formula  symmetry  case  functional  remark  E_f [eV atom⁻¹]
TiSnTaTe6  -  free-standing 2D crystal  SCAN  doubtful: it includes the strain energy of another functional's geometry  -0.31
Hf2MoCN2  P3m1, no. 156  -  LAK  doubtful: it includes the strain energy of another functional's geometry  -1.15
Hf5Nb2N7  C2/m, no. 12  -  PBE  -  -1.48
WMoO4  P-6m2, no. 187  -  PBEsol  doubtful: it includes the strain energy of another functional's geometry  -2.03
In3Ga2AlSb6  P3m1, no. 156  ordering with P3m1 symmetry, 25% of pairs unlike  r2SCAN  doubtful: it includes the strain energy of another functional's geometry  -0.22
Hf3ZrN2  Amm2, no. 38  -  PET-MAD-S 1.6 (machine-learned potential)  -  -1.39
Co2Pt2VGe  P-6m2, no. 187  -  PBE  doubtful: it includes the strain energy of another functional's geometry  -0.13
Cd2Sb2Te5  P-3m1, no. 164  -  r2SCAN+rVV10  doubtful: it includes the strain energy of another functional's geometry  -0.25